Task: estimate the AM05 result for the (110) surface of chalcopyrite ZnSnN2 [I-42d] (6.7 Å film) (remark: doubtful: it includes the strain energy of another functional's geometry).
Answer: surface energy 1.66 J/m²

Task: estimate the HSE12 result for the (11-20) CaLaPTe surface [R3m, rhombohedral] (6.5 Å thick film).
Answer: electron affinity 2.71 eV

Q: What does PBEsol give for the (100) Li3UO4 surface [I4/mmm, tetragonal] (4.4 Å thick film)?
A: The surface energy is 0.63 J/m².

Q: What does HSE06 give for the (100) CaY2As2 surface [P4/mbm, tetragonal] (11.6 Å thick film) (remark: doubtful: it includes the strain energy of another functional's geometry)?
A: The surface energy is 1.35 J/m².

Task: estimate the r2SCAN result for a neutral Mg monovacancy (VMg) (next to 10 Mg and 2 Nb) in Mg14NbBi [P-6m2, hexagonal] (supercell size: 48 atoms, reference: pure elements).
Answer: defect formation energy 1.43 eV

Task: estimate the AM05 result for Ca substituting for Zn in ZnAl2O4 spinel [Fd-3m] (1 in 8) (remark: doubtful: it includes the strain energy of another functional's geometry).
Answer: substitution energy -2.05 eV

Task: estimate the LDA result for a Tl-for-In substitution (TlIn) (site 2 of 3) in ordered In0.375Ga0.25Al0.375P [Cm, monoclinic] (substitution level 1/6) (remark: doubtful: it includes the strain energy of another functional's geometry).
Answer: substitution energy 0.92 eV

Q: What does vdW-DF2 give for a Zn-for-Mg substitution (ZnMg) in SrMg4La [F-43m, cubic] (substitution level 1/16)?
A: The density of states within about 0.4 eV of the Fermi level is 0.849 states/eV per atom.

Q: What does r2SCAN+SOC give for ScHfAg [Pnma, orthorhombic]?
A: The density of states within about 0.4 eV of the Fermi level is 1.007 states/eV per atom.

Task: estimate the PBEsol result for neutral antisite Ni on the Mg sublattice (NiMg) in Mg2Ni3In3 [P63/mcm, hexagonal] (supercell size: 32 atoms, reference: pure elements).
Answer: defect formation energy 0.46 eV

Q: What does r2SCAN give for a Pb-for-Co substitution (PbCo) (12-fold site) in Co2Al5 [P63/mmc, hexagonal] (substitution level 1/8)?
A: The substitution energy is 5.25 eV.

Task: estimate the PET-OMat-S (machine-learned potential) result for PtPd2Au [C2/m] (remark: without LO-TO splitting).
Answer: top optical phonon 191 cm⁻¹

Task: estimate the OFR2 result for a neutral B interstitial (B_i) in Sr2MnFeO6 [P4/mmm, tetragonal] (40-site supercell).
Answer: density of states within about 0.4 eV of the Fermi level 0.229 states/eV per atom, spin polarisation near the Fermi level -20.93 %, net spin moment of the cell 27.88 μB and largest spin moment on one atom 3.206 μB

Q: What does rev-vdW-DF2 give for a nanosheet of Ca2SCl2 [R-3m, rhombohedral] (1L)?
A: The cleavage energy is 0.17 J/m².

Q: What does CHGNet 0.3.0+D3(BJ) (machine-learned potential) give for Rh6Sn6SbS5 [P-1, triclinic] (mid pair)?
A: The interaction energy of the pair (negative for attraction) is 0.020 eV.

Q: What does rVV10 give for Cu2SnCl6 [R3, rhombohedral]?
A: The elastic constant C13 is 9.16 GPa, the elastic constant C33 is 30.32 GPa, the elastic constant C44 is 4.93 GPa and the Poisson's ratio (Hill average) is 0.322.